DFT results

Al3InS6 [Cm] / PBEsol / formation energy -0.92 eV per atom
Ta₂WB₄ [Immm] / r2SCAN+SOC / formation energy -0.56 eV per atom
Zr₄InO₂Se [P6̄m2] / r2SCAN / formation energy -1.65 eV per atom
Ag₂ZnGeS₄ [Pc] / PET-OMat-S (machine-learned potential) / formation energy -0.40 eV per atom [experimental value: Ag2ZnGeS4 (phase not stated): formation enthalpy -449.2 kJ/mol (298 K)]